Simulation summary

compound, space group, system, method, remark, result
Pb5S3Se2, "C2/m, monoclinic", "bromine substitutional on sulfur (site 1 of 2), 1-in-9 replacement", PET-OMat-S (machine-learned potential), -, ΔE_sub -0.36 eV
PdAl, P213, "Zr substituting for Pd, 1 in 16", r2SCAN, doubtful, ΔE_sub 2.37 eV
HgZnSeTe, "Pmn21, orthorhombic", "(110) surface plane, d_slab = 7.7 Å", LDA, -, IP 5.41 eV
YAgSe2, "P-3m1, trigonal", "(11-20) surface plane, d_slab = 16.1 Å", HSE06, -, mean distance to the closest neighbouring atom 2.741 Å; distance between the top and bottom atomic planes of the slab 14.73 Å; separation of the closest pair of atoms 2.595 Å